α-quartz SiO2(0001) surface with a geminal silanol density of 9.7 nm⁻², ordered monolayer of the silanetriol C10H7F17O3Si (O-H* + R-Si(OH)3 → O-Si(OH)2R* + H2O, R = 1H,1H,2H,2H-perfluorodecyl), 2.44 molecules per nm², 1 per cell / optB88-vdW on rev-vdW-DF2 geometries (remark: not checked against measurements; the silanes aren't cross-linked) / monolayer formation energy per molecule from the uncoated substrate and the vapor (negative values favorable): -1.61 eV
As in place of one Co atom 1.9 Å below the Co/Si-terminated CoSi2(110) surface / rev-vdW-DF2 (remark: this method missed its lab check on pure metals; metastable, as a structure with a displaced host atom lies lower) / E_sub (As from AsH3(g) − 3/2 H2(g), Co to FM bulk Co): 1.36 eV / seg. energy (ref. like site at depth 3.8 Å, negative favors this site): -0.22 eV